Calculated properties

Task: estimate the DFT (PBEsol) result for trigonal Ga3AlIn2N6(10-10) surface (space group P31m) (thickness t = 9.9 Å).
Answer: E_surf 1.59 J m⁻²